Q: What does DD-r²SCAN give for Ca on Hf's site next to interstitial F in monoclinic HfO2 in P21/c (net spin 1 μB at charge -2 and 0 μB at charge -3, in a metastable form at charge -2) (remark: one charge is never the lowest (negative U))?
A: The total mass-weighted distortion ΔQ (-2/-3) is 3.52 amu^½ Å and the largest atom displacement on changing charge state, -2/-3 is 0.24 Å.

Task: estimate the r²SCAN+rVV10 result for polar Pca2₁ Hf0.5Zr0.5O2 containing Tm on 6.25% of cation sites together with compensating O-site vacancies on 1.56% of O sites (stress-free, one quasi-random Hf15Zr15Tm2O63 cell, uniform polarization reversal with the polar and spacer layers swapping roles).
Answer: mean anion displacement relative to the cations 0.538 Å and effective anion charge averaged over the switching path -1.96 e

Task: estimate the HSE06 ΔSCF on r²SCAN+rVV10 geometries result for a surface As atom (bonded to 3 In, and to Al of the adsorbate; 0.2 Å below the adsorbate-free surface's top heavy atom; one of 2 alike) beside the adsorbed product of the step AlMe3 → AlMe2* + Me* on InAs(110) (clean surface) (coverage 0.64 per nm²) (remark: its lab check passed, but had no case like this; the product may have lower forms).
Answer: As 3d5/2 CLS relative to the substrate component -0.03 eV

Q: What does r²SCAN with semicore states give for an O atom (bonded to 1 In, 1 Ga and 1 Zn at 1.84 to 2.16 Å) in amorphous indium gallium zinc oxide with an atomic ratio of In:Ga:Zn = 1:3:6 (defect-free, quenched sample 7) (remark: such values missed their lab check; a learned potential made the glass)?
A: The oxygen-17 quadrupolar coupling C_Q is 5.14 MHz.

Task: estimate the r²SCAN+rVV10 result for a gain peak (mostly the antisymmetric deformation of CH3 bonded to Pt) in the infrared difference spectrum (after less before, reacting groups only, field normal to the surface, 20 cm-1 line width) of the step Pt(MeCp)Me3 → Pt(MeCp)Me2* + Me* on Ru(0001)-(2×2)-O (hcp hollow, 1/4 ML) (1.0 nm² cell) (remark: such values missed their lab check in r2SCAN+rVV10; the product may have lower forms).
Answer: band position (harmonic approximation) 1444 1/cm

Task: estimate the DD-RSH-CAM result for Au on Ge's site in α-quartz GeO2 in P3121.
Answer: 0–0 transition energy for electron capture starting from charge state 0 4.49 eV, reorganization energy for electron capture by the q = 0 defect 1.06 eV, mean phonon energy ħω for electron capture at q = 0 69 meV, lower bound to the Huang-Rhys S factor for electron capture at a centre in charge state 0 15.4, classical electron capture barrier ΔEb (initial charge 0) 2.79 eV and free-to-bound emission peak (radiative electron capture, initial q = 0) 3.44 eV

Task: estimate the r²SCAN result for the O-O pair (O(i)–O(i)) in hexagonal La2O3 in P-3m1 (charge -2, at a 6-fold site of O, C1 symmetry, local vibrational mode: the 6th highest of 6, mostly of atoms other than the defect's O and O) (remark: may lie within the host's longitudinal optical band).
Answer: E_kin(atom)/E_kin(mode) for O at 2.66 Å from the defect O (larger ratio of 2 such atoms) 0.24, squared mass-weighted eigenvector weight on an O at 2.65 Å from the defect's O, largest of the 4 O atoms at that distance 0.20, share of the mode's kinetic energy on an O 2.65 Å from the defect's O, the 2nd highest in share of 4 such 0.06, fraction of the mode's kinetic energy on the defect O atom nearest to La 0.04, kinetic-energy weight of the mode on the O neighbor 2.65 Å from the defect's O that ranks 3rd of 4 such atoms 0.04 and mode localization by kinetic energy fraction on the more weakly participating of 2 O neighbors 2.66 Å from the defect's O 0.02

Q: What does GGA-PBEsol give for a freestanding 2.38 nm (0001) film of hexagonal Co in P6_3/mmc (12 atomic layers)?
A: The max. site magnetic moment is 1.69 Bohr magnetons, the minimum local magnetic moment (negative if antiparallel to the largest) is 1.56 Bohr magnetons and the net magnetic moment per 12-atom cell (sum of atomic moments) is 19.08 Bohr magnetons.

Q: What does r²SCAN+rVV10 give for the BCl3/ZrN(100) adsorption system with a bare substrate (coverage 0.73 per nm², intact)?
A: The minimum Cl-Zr distance between adsorbate Cl and surface Zr is 2.62 Å, the minimum B-N distance between adsorbate B and surface N is 1.45 Å and the maximum change in B–Cl bond length upon adsorption is 0.277 Å.

Task: estimate the r²SCAN-D4//ωB97X-D3(BJ) result for F atom loss from gaseous TaF4(NiPr2) to form TaF3(NiPr2) (remark: not checked against measurements).
Answer: bond dissociation energy at 0 K 6.09 eV

Q: What does optB88-vdW on rev-vdW-DF2 geometries give for an ordered monolayer of the thiol C6H6S (R-SH → RS* + ½ H2, R = phenyl) on bare Nb(110) substrate (3.72 molecules per nm², 2 per cell) (remark: not checked against measurements; a ring has leant over, and binds through its carbons)?
A: The reaction energy per molecule relative to the uncoated surface and gas-phase molecules (negative = favorable) is -3.25 eV.

Task: estimate the r²SCAN result for Cd on Ga's site in CuAu-I ordered InGaAs2 in P-4m2 (In and Ga in alternate (001) planes (the real alloy is mostly random), charge -1, atom: As with 1 Ga at 2.42 Å, 2 In at 2.59 Å and 1 Cd at 2.62 Å, 2.6 Å from the defect).
Answer: ground-state Bader charge of As -0.71 e and Bader charge difference Δq of As (defective minus pristine crystal) -0.02 e

Q: What does r²SCAN give for a freestanding 0.72 nm (100) film of cubic AlNb3 in Pm-3n (5 atomic layers, both faces Al/Nb-terminated) (remark: magnetic here, unlike the bulk, perhaps spuriously; functionals differ widely on its moments)?
A: The max. site magnetic moment is 0.11 Bohr magnetons, the minimum local magnetic moment (negative if antiparallel to the largest) is -0.03 Bohr magnetons and the net magnetic moment per 11-atom cell (sum of atomic moments) is 0.38 Bohr magnetons.

Task: estimate the optB88-vdW//rev-vdW-DF2 result for the reaction Ni(CO)4* → Ni(CO)3* + CO* on Ni-terminated δ-Ni2Si(100) (axes b < a < c) precovered with 13.4 Si per nm² (1.05 nm² cell) (remark: the same calculation in rev-vdW-DF2 missed its lab check on clean surfaces' barriers; the surface itself rearranges).
Answer: activation energy (Ea) relative to the adsorbed reactant state 0.41 eV

Task: estimate the result of a mean-field microkinetic model on r²SCAN+rVV10//rev-vdW-DF2 (worse than guessing on published processes) for thermal ALD of MoSi2 on Mo/Si-terminated tetragonal MoSi2(110) from Mo((CH3)3CN)2(N(CH3)2)2, then SiH4 (doses: 10 Pa for 2 s then 100 Pa for 10 s, with 5 s purges) (remark: this model missed its lab check; growth from the precursor alone may be false; the model has no sink for the precursor's carbon, so any that stays limits growth; saturation is unsure, as dense layers rebuild the surface; no growth of MoSi2, with solid Si3N4 favoured; that may be false, as this functional puts deposition too far uphill).
Answer: net per-cycle Mo growth at 100 °C 0.00 atoms/nm², net per-cycle Si growth at 100 °C 0.00 atoms/nm², net per-cycle Mo growth at 200 °C 0.00 atoms/nm², net per-cycle Si growth at 200 °C 0.00 atoms/nm², net per-cycle Mo growth at 300 °C 0.00 atoms/nm² and net per-cycle Si growth at 300 °C 0.00 atoms/nm²

Task: estimate the RPBE result for cubic AlCo in Pm-3m (in compression along [100], other stresses relaxed) (remark: past the first instability in r2SCAN).
Answer: σ_true (compression positive) at compressive strain ε = 20% 90.6 GPa, σ_true (compression positive) at compressive strain ε = 22% 102.3 GPa, σ_true (compression positive) at compressive strain ε = 24% 117.2 GPa, σ_true (compression positive) at compressive strain ε = 26% 135.6 GPa, σ_true (compression positive) at compressive strain ε = 28% 156.0 GPa and σ_true (compression positive) at compressive strain ε = 30% 179.1 GPa